Calculated properties

* indium zinc oxide (amorphous, 2 In per 1 Zn), In atom (with a share of the trapped electrons; neighbours O at 2.10, 2.17, 2.20, 2.22 and 2.28 Å; nearest metal In at 2.94 Å; 3.91 Å from the defect) at interstitial H (charge -1; as a hydroxyl; nearest metals In at 2.6 Å, Zn at 2.7 Å, In at 2.7 Å, In at 2.7 Å and Zn at 2.8 Å): r2SCAN meta-GGA (remark: such values missed their lab check, which had only other elements; a learned potential made the glass; it may ionize in a larger cell; metals trap two of the electrons, and in HSE06 such forms are almost never as stable as charge +1; the sign means little, as η is near 1) quadrupole coupling C_Q of ¹¹⁵In -150 MHz, field-gradient asymmetry η 0.99
* amorphous phase of In-Ga-Zn-O with 3:1:1 cation stoichiometry, In atom (bonded to 5 O; 3.17 Å from the defect) at an O vacancy holding one H (charge +1; as H on metal; the missing O was bonded to 3 In and 1 Ga; nearest metals Ga at 1.7 Å, In at 2.3 Å, In at 2.6 Å, In at 2.7 Å and In at 3.3 Å): r2SCAN meta-GGA (remark: such values missed their lab check, which had only other elements; a learned potential made the glass) quadrupole coupling C_Q of ¹¹⁵In 229 MHz, field-gradient asymmetry η 0.45
* amorphous In-Ga-Zn oxide (In:Ga:Zn = 1:1:2), In atom (bonded to 5 O; 2.34 Å from the defect) at an O vacancy (charge +2; the missing O was bonded to 1 In, 1 Ga and 2 Zn; nearest metals Zn at 1.8 Å, In at 2.3 Å, Zn at 2.5 Å, Zn at 3.0 Å and Ga at 3.1 Å): HSE06 on r2SCAN geometries (remark: such values missed their lab check, which had only other elements; a learned potential made the glass; includes a lasting rearrangement of the glass) quadrupole coupling C_Q of ¹¹⁵In 419 MHz
* amorphous InGaZnO4 of low density (5.24 g/cm³), In atom (bonded to 6 O; 3.74 Å from the defect) at interstitial H (charge -1; as H on metal; nearest metals Ga at 1.6 Å, Zn at 1.8 Å, Ga at 3.0 Å, Zn at 3.2 Å and Ga at 3.3 Å): HSE06 on r2SCAN geometries (remark: such values missed their lab check, which had only other elements; a learned potential made the glass; usually not the lowest form at this charge) quadrupole coupling C_Q of ¹¹⁵In 131 MHz
* amorphous In-Ga oxide (In:Ga = 2:1), In atom (bonded to 5 O at 2.06 to 2.22 Å), defect-free, quenched sample 2: HSE06 on r2SCAN geometries (remark: such values missed their lab check, which had only other elements; a learned potential made the glass) quadrupole coupling C_Q of ¹¹⁵In 213 MHz
* amorphous In-Ga oxide (In:Ga = 3:1), In atom (bonded to 5 O; 2.69 Å from the defect) at interstitial H (charge -1; as a hydroxyl; nearest metals In at 2.7 Å, In at 2.7 Å, In at 2.7 Å, Ga at 2.8 Å and In at 3.2 Å): LAK on r2SCAN geometries (remark: such values missed their lab check, which had only other elements; a learned potential made the glass; metals trap two of the electrons, and in HSE06 such forms are almost never as stable as charge +1; includes a lasting rearrangement of the glass) quadrupole coupling C_Q of ¹¹⁵In 223 MHz
* indium zinc oxide (amorphous, 5 In per 1 Zn), In atom (neighbours O at 1.97, 2.00, 2.03 and 2.22 Å; nearest metal In at 3.00 Å; 2.42 Å from the defect) at an O vacancy (charge +2; the missing O was bonded to 1 In and 2 Zn; nearest metals In at 2.4 Å, Zn at 2.4 Å, Zn at 2.7 Å, In at 3.6 Å and In at 3.7 Å): r2SCAN meta-GGA (remark: such values missed their lab check, which had only other elements; a learned potential made the glass) quadrupole coupling C_Q of ¹¹⁵In 498 MHz, field-gradient asymmetry η 0.71
* amorphous phase of In-Ga-Zn-O with 2:1:3 cation stoichiometry, In atom (bonded to 5 O; 3.23 Å from the defect) at an O vacancy holding one H (charge +1; as H on metal; the missing O was bonded to 2 In and 2 Zn; nearest metals In at 1.9 Å, Zn at 1.9 Å, In at 2.4 Å, Zn at 2.4 Å and Zn at 3.7 Å): HSE06 on r2SCAN geometries (remark: such values missed their lab check, which had only other elements; a learned potential made the glass) quadrupole coupling C_Q of ¹¹⁵In -277 MHz